DFT results

| Formula | Space group | Theory | Crystallographic density Dx [g/cm^3] | E_compound − E_competing phases [meV per atom] | Cohesion energy [eV atom⁻¹] | DOS at EF [per eV per atom] |
|---|---|---|---|---|---|---|
| tetragonal Sc₁₃Os₃Te₈ | P4̄n2 | r2SCAN+rVV10 | 6.22 | -15 | 5.28 | 0.46 |